Ba2MgAu, (110)-oriented slab, about 8 Å thick (on the ordered crystal's own axes), with Ag for the outermost Au by MGGAC => electron work function 2.35 eV
Ca4N2ClI (11-20) surface [R-3m], 3.7 Å film by PBEsol => ionization potential (IP) 3.00 eV
Ba2Ag3In4Ga [C222], Pb_In center (site 3 of 3), 1 in 12 by LDA (remark: doubtful: it includes the strain energy of another functional's geometry) => ΔE_sub 0.10 eV
Ga2Al3P4Sb [Imm2], As_P center (site 3 of 4), 1 in 12 by PBEsol => calculated widest band gap in the vicinity of the Fermi level 0.697 eV, calculated HOMO-LUMO energy gap ΔEHL 0.697 eV
WCo3Al2 [P4/mmm] by optPBE-vdW => near-Fermi-level density of states (DOS, window half-width ≈ 0.2 eV) 0.460 states/eV per atom
epsilon-diindium trisulfide by PBEsol => formation energy per atom -0.59 eV atom⁻¹; vs lab value: In2S3 (I41/amd): formation enthalpy -355.8 kJ/mol (298 K)
LaPdGe2Si [I4mm] by r2SCAN => near-Fermi-level density of states (DOS, window half-width ≈ 0.2 eV) 0.243 states/eV per atom
LaYAgZn (110) surface [P4mm], 10.2 Å film by HSE06 => electron work function 3.19 eV